Within optPBE-vdW, a (010) slab of Ti₄Mo₃ in Cm (t_film = 6.3 Å) is found to have a work function Φ of 3.86 eV.
Within DFT (PBEsol), a (100) slab of YFe₂GeP in I4mm (t_film = 3.9 Å) is found to have a work function Φ of 4.16 eV.
A (010) slab of Hf₂Zr₂NbN₅ in Imm2 (t_film = 9.0 Å) was studied in hybrid DFT (HSE06), where its work function Φ equals 2.09 eV.
A film with its surfaces parallel to the (010) planes of Ta₂NbP (approximately 14 Å thick, indexed in the unit cell of the ordered structure) was studied in DFT (r2SCAN), where its work function Φ equals 4.44 eV.
A (0001) slab of Nb₃W in R3̄m (t_film = 4.6 Å) was studied in DFT (r2SCAN), where its work function Φ equals 3.53 eV.
Within DFT (r2SCAN), the (10-10) surface of YPt2Sn in P63/mmc (11.7 Å film) is found to have a work function Φ of 3.78 eV.
Within HSEsol, a (11-20) film of ScPdSi (about 11 Å thick (on the ordered crystal's own axes), with Ag for the outermost Pd) is found to have a work function Φ of 4.47 eV.
Within DFT (PBEsol), a (100) slab of YTaGe in P4/nmm (t_film = 8.0 Å) is found to have a work function Φ of 3.75 eV.
Within DFT (r2SCAN), a (100) slab of Ca₄Sb₂N in I4/mmm (t_film = 4.7 Å) is found to have a work function Φ of 3.96 eV.
A (100) slab of WZnAl₂ in I4̄m2 (t_film = 5.5 Å) was studied in DFT (PBEsol), where its work function Φ equals 4.53 eV.
Within HISS+SOC, a (111) slab of YbPb₃ in Pm3̄m (t_film = 5.6 Å) is found to have a work function Φ of 3.45 eV.
A (101̄1) slab of HfV₆Ge₆ in P6/mmm (t_film = 11.7 Å) was studied in DFT (PBEsol), where its work function Φ equals 4.46 eV.
Within hybrid DFT (HSE06), a (112̄0) slab of AgCu₆ in R3̄ (t_film = 3.4 Å) (remark: doubtful) is found to have a work function Φ of 4.49 eV.
The (11-20) surface of Mg2Pd4AuBi in R-3m (6.8 Å film) was studied in AM05, where its work function Φ equals 4.29 eV.
Within DFT (r2SCAN), the (110) surface of TaNbWMo in P4mm (6.8 Å film) is found to have a work function Φ of 4.73 eV.
Within DFT (LDA), a (10-11) film of IrPd2Sn4 (about 11 Å thick (on the ordered crystal's own axes), with Pb for the outermost Sn) is found to have a work function Φ of 4.21 eV.
A (110) slab of Mg₄GaSn₅ in P4/mmm (t_film = 9.4 Å) was studied in HISS, where its work function Φ equals 4.03 eV.
Within TM, a Cl_{S} center in a sheet of Ta₂S (1 of 8 replaced) (remark: doubtful) is found to have a work function Φ of 4.47 eV.
Within DFT (LDA), a (100) slab of MgAgZn₂ in I4̄m2 (t_film = 8.2 Å) is found to have a work function Φ of 4.18 eV.
Within DFT (PBEsol), a (110) slab of Y₄ScS₄ in I4/m (t_film = 11.9 Å) is found to have a work function Φ of 2.80 eV.
The (110) surface of ReSeTe in F-43m (9.0 Å film) was studied in r2SCAN+rVV10, where its work function Φ equals 5.03 eV.
The (001) surface of MoCo5Pt6 in Immm (5.7 Å film) was studied in DFT (PBEsol), where its work function Φ equals 5.13 eV.
Within DFT (LDA), a (100) slab of Y₂Sc₂Ge₂N in I4/mmm (t_film = 4.3 Å) is found to have a work function Φ of 2.96 eV.
A (110) slab of WCo₅Al₄ in P4/mmm (t_film = 5.9 Å) was studied in hybrid DFT (HSE06), where its work function Φ equals 4.65 eV.
A (010) slab of PtNiCu₂Al₆ in Cm (t_film = 8.3 Å) was studied in hybrid DFT (HSE06), where its work function Φ equals 4.78 eV.
Within r2SCAN+rVV10, a (112̄0) slab of LaNiCu₂ in R3m (t_film = 8.2 Å) is found to have a work function Φ of 3.52 eV.
Within hybrid DFT (HSE06), a neutral Ga_{Se} center (site 4 of 7) in a sheet of In₆Ga₂TeSe₇ (supercell of 32 atoms) (remark: doubtful) is found to have a work function Φ of 5.05 eV.
Within DFT (PBEsol), a (112̄0) slab of Ti₂RhC in R3̄m (t_film = 8.9 Å) is found to have a work function Φ of 3.66 eV.
A (010) slab of Ca₂RuSi₂ in C2/m (t_film = 6.4 Å) was studied in hybrid DFT (HSE06), where its work function Φ equals 3.66 eV.
Within DFT (PBEsol), a (101̄0) slab of Mg₂Pd₃Sn in P3̄m1 (t_film = 11.7 Å) is found to have a work function Φ of 3.74 eV.
A Sb_{Se} center (site 2 of 3) in a sheet of CuNb₂Se₆ (1 of 18 replaced) was studied in mBEEF (remark: doubtful), where its work function Φ equals 5.43 eV.
Within DFT (LDA), an isolated sheet of TaPtSe₅ in Cmcm (1 ML) is found to have a work function Φ of 5.61 eV.